Computed values

Al(CH3)I adsorbed on the Mo (110) facet / rev-vdW-DF2 (remark: an adsorbate has partly split; a pose with a barely broken bond is lower; some starts fell apart, so it may be short-lived) / nearest surface Mo distance from adsorbate Al 2.64 Å / nearest surface Mo distance from adsorbate I 2.80 Å / Al–C bond length in the adsorbate 1.97 Å / C–H bond length in the adsorbate 1.10 Å / Al–I bond length in the adsorbate 3.22 Å